Simulation summary

TlTiSbO6 (P312) | DD-r²SCANH with spin-orbit coupling | theoretical energy band gap: 3.47 eV
La2SiO4Se (Pbcm) | HSE06 hybrid DFT | theoretical minimum direct energy gap: 3.83 eV | theoretical energy gap including spin-orbit interaction: 3.72 eV | density ρ: 5.77 g cm⁻³ | ΔE vs. competing phases: -24 meV atom⁻¹; vs expt.: density = 5.813 g/cm³ (orthorhombic, single crystal, 111 K, calculated from X-ray cell)
lanthanum lead arsenide (La5Pb2As) (Pbam), (221) surface | r²SCAN+rVV10 (remark: perhaps lowered by a distortion) | surface energy: 0.95 J/m²
CNSOF5 (Pnma), (111) surface | r²SCAN+rVV10 | surface energy: 0.10 J/m²
Ti9C4O2 (P-3c1) | r2SCAN meta-GGA | formation enthalpy: -1.30 eV per atom
trigonal V6C5, Cd as a dilute alloying solute | r2SCAN meta-GGA | heat of solution of cadmium on the vanadium sublattice: 3.92 eV | V-site substitutional solution enthalpy of Cd at solute saturation: 3.92 eV | ΔV per Cd-for-V substitution: 6.6 Å3
barium magnesium tantalum oxide (Ba3MgTa2O9) (P63/mmc) | r²SCAN+U, scaled to measurement | Mn²⁺ emission energy (r2SCAN+U): 1.70 eV
stannite CuZn2InS4 (I-42m) | r2SCAN meta-GGA | average volume per atom: 20.4 A^3/atom
Sr2CdWO6 (P21/c) | HSE06 hybrid DFT | theoretical minimum direct energy gap: 4.76 eV
BeNi7Sn8(BO3)16 (R-3) | r²SCAN+U | rigidity modulus: 89 GPa | E: 229 GPa
lanthanum tin oxide (La3SnO) (Pm-3m) | r²SCAN+rVV10 | density ρ: 7.17 g cm⁻³ | ΔE vs. competing phases: -13 meV atom⁻¹ | atomization energy per atom: 5.52 eV per atom | D(E_F): 0.89 per eV per atom
magnesium cadmium selenide (Mg2CdSe3) (C2/c) | r²SCAN+rVV10 | rigidity modulus: 42 GPa | E: 105 GPa
Hg2NiTeO6(10-14) (R-3) | r2SCAN meta-GGA | surface energy: 0.90 J/m²
scandium sulfide (Sc5S6) (C2/m) | r2SCAN meta-GGA | formation enthalpy: -2.21 eV per atom
chalcopyrite CdSiAs2 (I-42d) | G0W0@r²SCAN (with r²SCAN's spin-orbit coupling added) | theoretical minimum direct band gap (G0W0+SOC): 1.45 eV | theoretical difference between the direct and fundamental band gaps (G0W0+SOC): 0.00 eV
CdS2O6F2 (P-3), Ga substituting for Cd (GaCd) | the study of a defect in HSE06 (with r²SCAN+rVV10's lattice and size correction) | E_C − E_D (HSE06): 2.01 eV | HSE06 defect acceptor level above the VBM: 4.68 eV | deepest defect energy level above the VBM or below the CBM, whichever is closer (DFT-HSE06): 2.01 eV